Calculated properties

formula, symmetry, theory, remark, energy relative to the composition-weighted average of HfZr2TiO8 and HfZr2TiS8 in their C222 forms [meV per atom]
monoclinic HfZr2TiSO7, "C2, monoclinic", PBE, doubtful: it includes the strain energy of another functional's geometry, 133.2
monoclinic ordered Hf0.25Zr0.5Ti0.25SO, "C2, monoclinic", MACE-MPA-0+D3(BJ) (machine-learned potential), doubtful: the cell and its end members may not have kept one structure, 160.1